Hg3Zn2Se2Te3 (space group Imm2) by DFT (LDA) → V/N 28.7 Å³/atom